First-principles data

the abstraction reaction Zn(CH3)2 + H → Zn(CH2)(CH3) + H2 in the gas phase was studied in ωB97X-D3(BJ), where its Hirshfeld charge on the Zn in the first product equals 0.46 e, its H-H distance (new bond in the second product) equals 0.76 Å and its H-H Mayer bond order (new bond in the second product) equals 1.00.